Q: What does DFT-HSE06 give for Ba on Sr's site in Aurivillius-phase SrBi2Ta2O9 (Cmc21) (with the pure elements as reservoirs) (remark: not checked against measurements)?
A: The ΔH_f (E_F = E_VBM + E_g/2) is 0.52 eV, the ground-state defect charge for E_F − E_V = E_g/2 is 0.00 e and the formation energy at the VBM for charge state 0 is 0.52 eV.

Q: What does RPBE ΔSCF on r²SCAN+rVV10 geometries give for a surface Mo atom (bonded to 10 Mo, and to Ta of the adsorbate; level with the adsorbate-free surface's top heavy atom) beside intact adsorbed Ta(NtBu)(NEt2)3 on clean Mo(110) (surface coverage 0.65 nm⁻²) (remark: its lab check passed, but had no case like this)?
A: The Mo 3d5/2 BE (vs. E_F, one-point calibration to experiment) is 227.57 eV and the Mo 3d5/2 core-level shift with respect to the substrate line is -0.33 eV.

Task: estimate the DFT-r2SCAN result for an O dangling bond singly backed by Si near the interface of SiO2 on Si0.75Ge0.25(110) coherently strained to Si (5.7 Å into the amorphous SiO2 from interface 1, total charge 0, reaction: O-H + H′2 → O-H′ + HH′) (remark: one path at one site in one model; only H's modes are counted; the same calculation in HSE06 missed its lab check).
Answer: change in forward barrier height due to zero-point energy, for hydrogen -0.046 eV, zero-point energy correction to the forward activation energy, with deuterium -0.032 eV, ZPE correction to the reverse activation energy (H) -0.046 eV, ΔZPE‡_rev (D) -0.033 eV, ΔZPE of reaction for H 0.000 eV and ZPE correction to ΔE_rxn with D in place of H 0.000 eV

Task: estimate the ωB97M-V//ωB97X-D3(BJ) result for the reactant complex of the gas-phase ligand exchange NbCp(CO)4 + AlH3 → NbH(CO)4 + AlH2Cp (calculated as a singlet) (remark: not checked against measurements).
Answer: ΔH(298 K) relative to separated reactants -37.1 kJ/mol

Q: What does r²SCAN ΔSCF on r²SCAN+rVV10 geometries give for an F atom (in F3Si; bonded to Si; one of 2 alike) of reacted SiF4 (split into F3Si (on N and Si) and F (on Si)) on clean β-Si3N4(0001) surface (surface coverage 0.67 nm⁻²) (remark: not checked against measurements; the surface is metastable, as it has a lower form; other products may be lower)?
A: The ΔBE(F 1s) vs. F bonded to Si in SiF4(g) is -1.38 eV, the ΔBE_initial(F 1s) vs. F bonded to Si in SiF4(g) is 0.33 eV and the electronic relaxation part of the fluorine 1s XPS shift, referenced to F attached to Si in SiF4 vapour is -1.71 eV.

Task: estimate the HSE06-D3(BJ)//r²SCAN+rVV10 result for the reaction O-H* + O-Ti(OMe)3* → (O)2Ti(OMe)2* + MeOH (later ligand exchange; following O-H* + Ti(OMe)4 → O-Ti(OMe)3* + MeOH; the grafted Ti is bonded to one O and one OH of the surface) on hydroxylated anatase TiO2(001), with 4.7 terminal OH per nm² (1.28 nm² cell) (remark: r2SCAN+rVV10 missed its lab check on barriers; may be largely strain; other bonds change too).
Answer: overall reaction barrier, maximum energy rise from any state to a subsequent state, including product desorption 1.23 eV

Task: estimate the harmonic transition-state theory on RPBE//rev-vdW-DF2 result for the reaction TiCpCl3* → TiCl3* + (Cp)* on Si-terminated C54-TiSi2(111) precovered with 8.8 Si per nm² (periodic surface cell of 1.36 square nanometres) (remark: may be too fast, as any rise to the separated fragments isn't counted).
Answer: log10 of the reactive sticking probability at 300 °C -26.1

Task: estimate the LAK on r²SCAN+rVV10 geometries result for N-doped 2H-MoTe2 (P63/mmc) with 1.56% of Te sites substituted (4.1×10²⁰ cm⁻³) (layered bulk, neutral dopants in a periodic supercell, undoped r2SCAN+rVV10 lattice parameters, without SOC) (remark: not checked against measurements).
Answer: net magnetic moment per dopant 0.98 μB, local spin moment m_N 0.13 μB and magnetic moment on the atoms neighboring N -0.14 μB